DFT results

Crystal	Space group	Functional	Electron effective mass m* [m_0]
lithium zirconium rhodium silicide LiZrRhSi	F-43m, No. 216	DFT (r2SCAN)	0.83